Computed values

compound & symmetry & system & method & remark & lattice constant a [angstrom] & length of lattice vector b [angstrom] & c-axis lattice parameter [angstrom] & average distance from the dopant site to its 6 nearest neighbors [angstrom] & relative change in volume per atom [%] \\
\hline
triclinic TiVO$_3$ & P1, No. 1 & Pt$_{Ti}$ defect (site 3 of 4), 1/8 substitution & DFT-r2SCAN & not the ground state & 5.046 & 5.512 & 7.522 & 2.328 & 1.246 \\